Calculated properties

At the LAK on r2SCAN geometries level, an O atom (bonded to 1 In and 2 Zn; 3.50 Å from the defect) at an O vacancy holding one H (charge -1; as H on metal; the missing O was bonded to 1 Ga and 3 Zn; nearest metals Zn at 2.0 Å, Ga at 2.2 Å, Zn at 2.5 Å, Zn at 2.5 Å and Zn at 2.7 Å) in amorphous InGaZnO₄ with a low mass density of 5.53 g cm⁻³ (remark: such values missed their lab check; a learned potential made the glass; it may ionize in a larger cell; metals trap two of the electrons, and in HSE06 such forms are almost never as stable as charge +1; the sign means little, as η is near 1) shows a quadrupole coupling C_Q of ¹⁷O of 4.28 MHz.